| formula | space group | functional | net magnetic moment μ [Bohr magnetons per atom] |
|---|---|---|---|
| rhombohedral Ag2CrBr6 | R-3 | r2SCAN+rVV10 | 0.2 |